* C5H5CdIN6O [#14]: r²SCAN+rVV10 electron effective mass 8.50 m_0